Simulation summary

The (100) surface of Fe₂GdB₂ (#139) (thickness t = 3.6 Å) was studied in PBEsol, where its magnetization M equals 2.1 μB per atom.
A neutral P vacancy (next to 6 Pd and 3 Sc) in ScPdP (P31m) (27-atom cell) was studied in r2SCAN, where its electronic density of states near the Fermi level (within about 0.4 eV) equals 0.242 states/eV per atom.
Within HSE06, the (010) surface of Al₅GaNi₆ (#65) (thickness t = 12.2 Å) is found to have a calculated band gap of 0.0 eV.
Within r2SCAN+D4, the point defect K_Li (site 2 of 2) in Föppl-structure LiO (site fraction 1/16) is found to have a ΔE_sub of 4.1 eV.
Ge substituting for As in Sn2AsTe (R3m) (1 in 7) was studied in HSE06, where its ΔE_sub equals 0.6 eV.
Within PBEsol, HfZrN2 (P-6m2) is found to have an average volume per atom of 12 Å³ per atom.
Within PBEsol, the point defect Va_Pd⁰ (7-fold site) in Pd₃Te₄ (#12) (28-site supercell, μ_Pd at the Pd-rich limit) is found to have a defect formation energy of 1.0 eV.
Within HISS, the (001) surface of orthorhombic PbCaO₃ (thickness t = 11.3 Å) is found to have a calculated band gap of 2.1 eV.